DFT results

crystal  system  theory  remark  log10 of the reaction rate per free site in s⁻¹ from the gas at 1 Torr and 200 °C  log10 of the reaction rate per free site in s⁻¹ from the gas at 1 Torr and 300 °C  log10 of the reaction rate per free site in s⁻¹ from the gas at 1 Torr and 400 °C  log10 k_ads→TS (k in s⁻¹) at 100 °C  log10 k_ads→TS (k in s⁻¹) at 200 °C  log10 k_ads→TS (k in s⁻¹) at 300 °C
Si(100)-(2×1), with one H on each dimer atom  reaction Si-H* + AlCl3 → Si-AlCl2* + HCl (ligand exchange on a hydrogen-ended surface), 1.18 nm² cell  transition-state theory on HSE06-D3(BJ)//r²SCAN+rVV10  not checked against measurements; the products lie above the transition state  -3.9  -2.9  -2.1  -5.5  -1.6  1.0